formula & symmetry & system & theory & computed E_g [eV] \\
\hline
MgCd₃S₂Se₂ & R3m & +1% biaxial strain in the (0001) plane & HSE06 & 1.0 \\